Crystal  Symmetry  Theory  Magnetic moment [μB/atom]
Mo₃B₄  Immm, orthorhombic  r2SCAN meta-GGA  0.00